{"compound": "ordered In0.5Al0.5P", "space_group": "P-4m2, tetragonal", "system": "+1.6% [001] uniaxial strain", "method": "LDA", "volume [Å³/atom]": 22.3}
{"compound": "V3C2F", "space_group": "P-4m2, tetragonal", "system": "lattice fixed to that of Ti3C2F", "method": "GGA-PBE", "calculated band gap [eV]": 0.00}
{"compound": "TiSi", "space_group": "Cmmm, orthorhombic", "system": "(001) plane strained biaxially by +2.25%", "method": "RPBE", "density of states within about 0.2 eV of the Fermi level [states/eV per atom]": 0.628, "energy relative to the unstrained cell [meV/atom]": 8.544, "mean in-plane stress, positive in tension [GPa]": 3.911}
{"compound": "GaCrF5", "space_group": "Immm, orthorhombic", "system": "+4.5% biaxial strain in (010), no Poisson relaxation", "method": "GGA-PBEsol", "net moment [μB/atom]": 0.57}
{"compound": "LiNbO3-type ZnSnO3", "space_group": "R3c", "method": "GGA-PBEsol", "remark": "doubtful", "density [g/cm³]": 6.827, "mean distance to the nearest neighbour [Å]": 2.007, "shortest distance from Sn to another atom [Å]": 2.050}
{"compound": "ZrHfN2", "space_group": "P4/mmm", "method": "GGA-PBEsol", "elastic constant C13 [GPa]": 104.5, "elastic constant C33 [GPa]": 628.5, "elastic constant C44 [GPa]": 123.7, "Poisson's ratio (Hill average)": 0.249, "longitudinal speed of sound in a polycrystal [km/s]": 6.881, "transverse speed of sound in a polycrystal [km/s]": 3.975}
{"compound": "ordered Hf0.125Ti0.875N", "space_group": "P2/m, monoclinic", "system": "(100) plane strained biaxially by -1.5%", "method": "GGA-PBE", "density of states within about 0.4 eV of the Fermi level [states/eV per atom]": 0.384}
{"compound": "BiMgCaF", "space_group": "P4/nmm, tetragonal", "method": "r²SCAN", "remark": "doubtful", "mean electron mass [m_e]": 0.24}
{"compound": "VNbSe2Te2", "space_group": "P-6m2, hexagonal", "system": "under an applied pressure of 3 GPa", "method": "PBE+D3(BJ)", "density of states within about 0.2 eV of the Fermi level [states/eV per atom]": 1.111, "spin polarisation near the Fermi level [%]": -15.59, "largest spin moment on one atom [μB]": 0.626}
{"compound": "Ca2Mg4AsBi3", "space_group": "P3m1, trigonal", "method": "LDA", "calculated band gap [eV]": 0.42}
{"compound": "Zn3CSe", "space_group": "Pmmm, orthorhombic", "method": "GGA-PBEsol", "remark": "doubtful: it includes the strain energy of another functional's geometry", "energy of formation [eV/atom]": 0.27}
{"compound": "ZrO2", "space_group": "P42/nmc", "method": "GGA-PBE", "lowest optical phonon at the zone centre (negative if imaginary) [cm⁻¹]": 73.17}
{"compound": "Sn2Pb4Se4TeS", "space_group": "Amm2, orthorhombic", "method": "GGA-PBEsol", "lattice constant a [Å]": 6.095, "lattice constant b [Å]": 6.096, "lattice constant c [Å]": 18.27, "density [g/cm³]": 7.545, "mean distance to the nearest neighbour [Å]": 2.944}
{"compound": "Li8SiO6", "space_group": "P6_3cm, hexagonal", "system": "sheared by +1.5% between the [11-20] and [1-100] axes", "method": "WC", "calculated band gap [eV]": 4.56}
{"compound": "KHV2O6", "space_group": "R3, rhombohedral", "method": "GGA-PBEsol", "remark": "doubtful", "mean electron mass [m_e]": 2.99}
{"compound": "Co5NbTa2Ti2", "space_group": "P4/mmm, tetragonal", "system": "(110) plane strained biaxially by -3%", "method": "vdW-DF", "remark": "doubtful", "energy relative to the unstrained cell [meV/atom]": 15.84}